DFT results

Within rigid-ion Morse (force field), tetragonal ordered Si<sub>0.5</sub>Ge<sub>0.5</sub>O<sub>2</sub> (I4<sub>1</sub>md, no. 109) is found to have a ΔE<sub>mix</sub> vs. P42/mnm GeO<sub>2</sub> and P42/mnm SiO<sub>2</sub> of 17.89 meV/atom.